formula, symmetry, system, theory, remark, result
HgMg3STe3, "R3m, rhombohedral", -, r²SCAN, -, hole mass (harmonic mean over directions) 0.257 m_e
ordered NaSe0.5S0.5, "P6_3mc, hexagonal", "biaxial ε∥ = -1.6%, (10-10) plane", DFT-LDA, doubtful, hole mass (harmonic mean over directions) 0.538 m_e
AlAsSSi, "P3m1, trigonal", "biaxial ε∥ = -0.5%, (0001) plane", rMGGAC, -, hole mass (harmonic mean over directions) 0.641 m_e; median energy of the optical transitions 5.719 eV
TiGeO4, P21/c, -, GGA-PBEsol, -, hole mass (harmonic mean over directions) 1.689 m_e
F3NS, "Pnma, orthorhombic", at 6 GPa, v2-sregTM, -, hole mass (harmonic mean over directions) 2.100 m_e
Li8O8SnTi, "Amm2, orthorhombic", -, mBJ, doubtful, hole mass (harmonic mean over directions) 2.181 m_e
Ca6N6OW2, "R-3, rhombohedral", -, r2SCAN+rVV10, -, hole mass (harmonic mean over directions) 0.972 m_e; median energy of the optical transitions 5.587 eV
C16Cl8N2, "P-1, triclinic", -, DFT-LDA, -, hole mass (harmonic mean over directions) 5.451 m_e
Hg4Mg4S7Se, "P3m1, trigonal", -, r²SCAN, -, hole mass (harmonic mean over directions) 0.403 m_e
Mg2Pb5S5Se2, "Cm, monoclinic", -, r²SCAN, -, hole mass (harmonic mean over directions) 0.280 m_e; median energy of the optical transitions 3.748 eV
C6N6Na2Pt, "P-31m, trigonal", -, SCAN, doubtful, hole mass (harmonic mean over directions) 3.244 m_e
Ba2S5Sc2, "Ima2, orthorhombic", -, BLYP, -, hole mass (harmonic mean over directions) 0.497 m_e
AgCdPS4, "I-4, tetragonal", at the lattice parameters of NaCdPS4, WC, -, hole mass (harmonic mean over directions) 1.002 m_e
Cu2InNaSe4Ti, "P-42m, tetragonal", -, GGA-PBEsol, doubtful, hole mass (harmonic mean over directions) 0.781 m_e
Br5Cs2Sc, "P4/mmm, tetragonal", -, GGA-PBEsol, doubtful, hole mass (harmonic mean over directions) 1.149 m_e
C4H9NSe3, "P2_12_12_1, orthorhombic", -, r2SCAN+D4, -, hole mass (harmonic mean over directions) 1.317 m_e
Ba2MgS3, "P-3m1, trigonal", -, TASK, -, hole mass (harmonic mean over directions) 0.660 m_e
B3 BeS, -, "(111)-plane biaxial strain: +1.5%, cell clamped out of plane", GGA-PBEsol, -, "hole mass (harmonic mean over directions) 0.476 m_e; energy relative to the unstrained cell 4.686 meV/atom; mean in-plane stress, positive in tension 3.488 GPa"
TiSOCl6, P-1, at 2 GPa, r2SCAN+D3(BJ), -, hole mass (harmonic mean over directions) 2.267 m_e
M'-O4TaY, "P2/c, monoclinic", under +2.4% shear between [010] and [001], GGA-PBEsol, -, hole mass (harmonic mean over directions) 1.836 m_e; energy relative to the unstrained cell 1.366 meV/atom; shear stress 1.506 GPa
Br6FeNaRb2, "Fm-3m, cubic", at the lattice parameters of Cs2NaFeBr6, HSE, doubtful, hole mass (harmonic mean over directions) 1.329 m_e
CaSnCl4, C2/m, on the lattice of CaSnBr4, TASK, -, hole mass (harmonic mean over directions) 1.842 m_e
La2MoO6, "I-42m, tetragonal", -, GGA-PBEsol, doubtful, hole mass (harmonic mean over directions) 2.112 m_e
La4Ti3O12, R-3, -, r²SCAN, doubtful, hole mass (harmonic mean over directions) 1.362 m_e